DFT results

HISS predicts that a normal Ge–Ge bond close to the interface between a nitrided GeO₂ film and a (001)-oriented Ge substrate (1.1 Å into the Ge from interface 2, at a site bonded to 3 Ge + 1 N, Fermi level at the VBM of Ge) (remark: one site in one model; not checked against measurements) has a formation energy relative to the as-built neutral site at charge +2 of 1.06 eV and a formation energy relative to the as-built neutral site at charge 0 of 0.00 eV.
HISS predicts that a regular O atom (as a self-trapping site) near the interface of amorphous HfO2 on amorphous SiO2 (4.6 Å into the amorphous HfO2 from interface 2, at a site bonded to 2 Hf, Fermi level at the VBM of amorphous HfO2) (remark: one site in one model; the defect moves or rebonds away from this site; not converged with the cell's size; not checked against measurements) has a formation energy relative to the as-built neutral site at charge +3 of -3.94 eV and a formation energy relative to the as-built neutral site at charge +2 of -2.59 eV.